Al1 Ni2 O4 (Fd-3m, no. 227) by r2SCAN -> sulfidation energy with H2S -2.27 eV per H₂S
Ga1 Ge1 Ti1(111) surface (Cmcm, no. 63) by r2SCAN -> γ_surf 1.4 J/m2
Sb4 Te7 Zn1 (P-3m1, no. 164) by vdW-DF3-opt2 -> calculated band gap Eg 0.0 eV
D022 VNi3 by r2SCAN -> K0 241 GPa
Ag3Sn2Ge3P6 (I-43m), interstitial S by the study of a defect (r2SCAN, against HSE06's band edges) -> defect formation enthalpy at mid-gap EF under the growth conditions most favourable to the defect 1.02 eV, interstitial formation energy at mid-gap (elemental reference) 0.18 eV
SrRhO3 (Pnma) by r2SCAN -> ΔEf -1.8 eV atom⁻¹
Al5 Mg3 Sr4 (P6_3/mmc, no. 194) by r2SCAN+rVV10 -> K0 39 GPa
Cu1 Hf1 Si4 Zr1(061) surface (Cmcm, no. 63) by r2SCAN -> γ_surf 1.7 J/m2
Hf1 O5 Te1(10-2) surface (C2/c, no. 15) by r2SCAN -> γ_surf 1.1 J/m2
Al3 V2 (C2/m, no. 12) by r2SCAN -> calculated density 4.24 g cm⁻³, cohesion energy 4.30 eV atom⁻¹, electronic density of states at the Fermi level N(EF) 0.32 per eV per atom
Co4 Zn1 (I4/m, no. 87) by r2SCAN -> calculated density 8.89 g cm⁻³, energy relative to the most stable decomposition products 63 meV per atom, cohesion energy 4.04 eV atom⁻¹, electronic density of states at the Fermi level N(EF) 0.62 per eV per atom
Ta2 Tc1 (I4/mmm, no. 139) by r2SCAN -> volume per atom 17 Å³ per atom
lanthanum orthochromite (R-3c, no. 167) by r2SCAN -> shear modulus of elasticity 89 GPa, Young's modulus 232 GPa
rhombohedral indium(II) selenide(0001) surface by the study of adsorption in HSE06+D4 (starting from r2SCAN+rVV10's structures) -> carbon adsorption energy E_ads at the HSE06-D4 level 7.02 eV
Mg1 Pd2(210) surface (Pnma, no. 62) by r2SCAN -> work function 4.4 eV
Ge3 Sc5 (P6_3/mcm, no. 193) by r2SCAN, quasi-harmonic to first order -> r²SCAN linear thermal expansion coefficient αc at 300 K 13.8 ×10⁻⁶ K⁻¹
B2 Mn1 Ni5 O10 (Pnma, no. 62) by r2SCAN+U -> volume per atom 9 Å³ per atom
N1 Sc2 Zn1 (Cmcm, no. 63) by r2SCAN -> minimum site-exchange energy of two unlike atoms 3.86 eV
Ba3 Co1 O5 (Pnma, no. 62) by HSE06 -> calculated band gap Eg 2.1 eV
Al3 N4 Y1 (Cm, no. 8), point defect Ti_Y by r2SCAN, against HSE06's band edges -> position of the defect's donor level below E_CBM 0.75 eV, deepest defect energy level (above the VBM or below the CBM, whichever is closer) 0.75 eV
BaGa2I6 (P42/m), (110) surface by r2SCAN+rVV10 -> γ_surf 0.2 J/m2
PrAsO4 (I41/a), (001) surface by HSE06, as a correction to r2SCAN (remark: 4f levels left out) -> HSE06 ionisation potential (IP) 8.35 eV, HSE06 electron affinity 2.05 eV
NbV3C2 (Imma), (031) surface by r2SCAN+rVV10 -> work function 4.2 eV
CuRu2O6 (P321), (10-10) surface by BEEF-vdW, on RPBE's structures -> H adsorption energy (BEEF-vdW) -0.94 eV, S adsorption energy (BEEF-vdW) -0.07 eV, ΔE_H* − ΔE_S* from BEEF-vdW -0.87 eV
TaVB4 (P6/mmm), (20-23) surface by r2SCAN+rVV10 -> γ_surf 2.7 J/m2
bismuth arsenide(01-12) surface (R3m, no. 160) by r2SCAN+rVV10 -> γ_surf 0.5 J/m2
Ti3InN (Pm-3m) by r2SCAN+rVV10 -> shear modulus of elasticity 66 GPa, Young's modulus 174 GPa
Ti1 W8 (I4/mmm, no. 139) by r2SCAN -> transport spin polarisation Pt (negative for minority spin) 0.00 %, ħω_p (minimum over directions) 5.66 eV, plasma frequency maximized over polarization directions 5.94 eV, ρλ product 13.1 10⁻¹⁶ Ω m², ρ × λ (best axis) 12.0 10⁻¹⁶ Ω m², ρ0λ along the worst transport axis 13.7 10⁻¹⁶ Ω m²
Ir1 Mn3 Ta2(0001) surface (R-3m, no. 166) by RPBE -> E_ads(H) from RPBE -0.70 eV, E_ads(S) from RPBE -2.59 eV, RPBE adsorption energy difference E_ads(H) − E_ads(S) 1.89 eV
Cu1 In1 Mg2 S4(110) surface (Pmn2_1, no. 31) by r2SCAN -> VBM depth below vacuum 5.3 eV
P1 Rh3 Sc1 (I4mm, no. 107) by r2SCAN -> calculated density 8.24 g cm⁻³, energy relative to the most stable decomposition products 93 meV per atom, cohesion energy 5.62 eV atom⁻¹, electronic density of states at the Fermi level N(EF) 0.38 per eV per atom
Pd1 Tl1(11-20) surface (P6_3/mmc, no. 194) by r2SCAN -> work function 3.8 eV